Computed values

Within HSE06, low-density amorphous InGaZnO4 (5.53 g/cm³) with one O atom replaced by N (O site with Ga–O = 1.86 Å, Zn–O = 1.96 Å and In–O = 2.11 Å before defect formation) (remark: a learned potential made the glass; not checked against measurements, and a related check on crystals missed; a single hole may be bound too weakly; one site in one model) is found to have an effective electron correlation energy (U) of 0.04 eV.
V_C near the interface of SiO2 on the polar faces of 4H-SiC (C-terminated (000-1) 4H-SiC/SiO2 interface 2, site 3.1 Å from it on the 4H-SiC side, bonded to 4 Si) was studied in r²SCAN (remark: one site in one model; the same calculation in HSE06 missed its lab check), where its U_eff (q = -2) equals 0.91 eV.